According to MACE-MPA-0 (machine-learned potential), niccolite (NiAs) has an energy of formation of -0.3 eV/atom. As measured, it has a formation enthalpy of -72 kJ/mol (hexagonal, 298 K).